First-principles data

MnFe2Pt2Co (space group #123) / DFT (PBEsol) / density of states N(E) averaged over approximately EF ± 0.2 eV 0.703 states/eV per atom / spin polarisation in the vicinity of the Fermi level -40.39 % / highest spin moment of any atom 3.518 Bohr magnetons